DFT results

[PBEsol] Ti2WAl9 in P4/mmm: unit-cell edge length a = 3.965 Å, cell parameter along the c axis = 11.67 Å
[PBEsol] MoAlB MAB phase, boron-site chlorine, 1 in 10: density of states N(E) averaged over approximately EF ± 0.4 eV = 0.272 states/eV per atom
[HSE06] Mg₃STe₂(112̄0) slab in #164, 6.0 Å film: ionization potential (IP) = 4.88 eV
[PBE] Mo(110) slab in #229, 6.7 Å film: density of states N(E) averaged over approximately EF ± 0.2 eV = 1.012 states/eV per atom
[revTPSS] ZrTaC2 in P4/mmm: calculated electronic band gap = 0.00 eV
[PBEsol] Sc₆NiTe₂ in #157, tellurium-site bromine, 1 in 6: energy of substitution = 0.78 eV
[PBEsol] GaAl₂N₃ in #186, gallium-site silicon, 12.5% Si: unit-cell edge length a = 3.136 Å, cell parameter along the c axis = 15.16 Å, mean distance between the dopant and its 4 nearest neighbours = 1.777 Å, lattice volume change on a per-atom basis = -0.050 %
[revPBE] SrLa, (112̄0) slab, about 12 Å thick, with Na for the outermost Sr: vacuum work function = 1.84 eV
[HSE06@PBE] HfZr₂O₆ in #5: calculated electronic band gap = 6.11 eV
[PBEsol] Ba₃Sr(110) slab in #225, 3.4 Å film: average nearest-neighbor distance ⟨dNN⟩ = 4.173 Å, separation of the film's two opposite outermost atomic planes = 0.000 Å, closest atom–atom distance = 4.165 Å
[PBEsol] Ni, (0001) slab, about 10 Å thick, with Au for the outermost Ni: magnetic moment per atom = 0.34 Bohr magnetons per atom
[LAK] Hf3ZrO8 in Amm2, Nb substituting for Hf (site 2 of 2), 1 in 6: total spin magnetic moment of the cell = 1 Bohr magnetons, max. atomic spin moment ms = 0.781 Bohr magnetons